DFT results

Q: What does MS2 give for monoclinic Mg1 Pb2 S4 Zn1 (Pm)?
A: The theoretical band-gap energy is 1.9 eV.

Task: estimate the B3LYP result for brookite TiO2 (+6.75% [010]/[001] shear strain).
Answer: theoretical band-gap energy 4.3 eV
Experimentally, unstrained TiO2 (brookite, Pbca) has a band gap of 3.2 eV.

Task: estimate the r2SCAN result for rhombohedral Co4 Hg1 Sc3 (R-3m).
Answer: theoretical band-gap energy 0.0 eV

Q: What does SCAN+rVV10 give for tetragonal Al1 Ba1 F1 Si1 (P4/nmm)?
A: The theoretical band-gap energy is 0.0 eV.

Task: estimate the r2SCAN result for hexagonal Al1 C2 Ti1 W2 (P6_3/mmc) (+1.5% isotropic strain within the (0001) plane).
Answer: theoretical band-gap energy 0.0 eV

Task: estimate the HSE06 result for stannite Cu2HgSnSe4 (I-42m) (+2% biaxial strain in the (001) plane).
Answer: theoretical band-gap energy 0.2 eV
Experiment gives unstrained Cu2HgSnSe4 (stannite, I-42m) a band gap of 0.17 eV (300 K, direct).

Task: estimate the LDA (VWN) result for orthorhombic Mg1 Pb1 Sn2 Te4 (Cmmm).
Answer: theoretical band-gap energy 0.0 eV

Task: estimate the PBE0 result for monoclinic Fe2 O7 P2 (C2/m) (remark: doubtful: this method may have relaxed the cell to another structure than the given one).
Answer: theoretical band-gap energy 2.0 eV